{"formula": "tetragonal RhPtAl2", "sg": "P4/mmm, tetragonal", "case": "(110) slab, 6.6 Å film", "xc": "DFT (PBE)", "mean distance to the nearest neighbour [Å]": 2.577, "distance between the film's outermost nuclei [Å]": 4.504, "shortest distance between two atoms [Å]": 2.496}
{"formula": "rhombohedral Hf3S5Se", "sg": "R3, rhombohedral", "case": "atomically thin sheet, 1 layer", "xc": "r2SCAN+D3(BJ)", "cleavage energy [J/m²]": 0.3}
{"formula": "Ag2O", "case": "thin film exposing the (111) face, about 11 Å thick, with S for the outermost O", "xc": "DFT (PBE)", "ionization potential [eV]": 5.1}
{"formula": "monoclinic Ga5AlP3As3", "sg": "Pm, monoclinic", "case": "substitutional Te impurity at the As site (site 2 of 3), 1 in 6", "xc": "r2SCAN+SOC", "calculated widest gap near the Fermi level [eV]": 1.262, "calculated gap between filled and empty levels [eV]": 0.000}
{"formula": "MgCd2O3", "sg": "P3m1", "case": "(11-20) surface, 5.1 Å film", "xc": "HSE06@PBE", "ionization potential [eV]": 6.7}
{"formula": "monoclinic Al2GaB3P6", "sg": "Cm, monoclinic", "xc": "PET-MAD-S 1.6+D3(BJ) (machine-learned potential)", "volume [Å³ per atom]": 16}
{"formula": "rock-salt PbSe", "sg": "Fm-3m, cubic", "case": "(001) slab, 9.3 Å film", "xc": "DFT (PBEsol)", "electron affinity [eV]": 3.8, "expt.": "PbSe (Fm-3m): electron affinity 4.2 eV"}
{"formula": "rhombohedral ordered Hg0.2Zn0.8S", "sg": "R3m, rhombohedral", "xc": "SevenNet-0 (machine-learned potential)", "energy of formation [eV per atom]": -0.7}
{"formula": "CoNiSi4", "sg": "R-3m", "case": "(11-20) surface, 5.7 Å film", "xc": "DFT (PBEsol)", "work function [eV]": 4.9}
{"formula": "orthorhombic ZrPtSi", "sg": "Pnma, orthorhombic", "case": "neutral Si-on-Pt antisite defect, 24-atom cell", "xc": "r2SCAN meta-GGA", "mean outward shift of the defect site's first shell of neighbours [Å]": 0.002, "largest shift of a host atom [Å]": 0.227}
{"formula": "ScSbTe3", "case": "sheet", "xc": "DFT (PBE)", "ionization potential [eV]": 5.2}
{"formula": "β-GaS", "sg": "P63/mmc, hexagonal", "case": "atomically thin sheet, 1 layer", "xc": "r2SCAN+D3(BJ)", "cleavage energy [J/m²]": 0.3}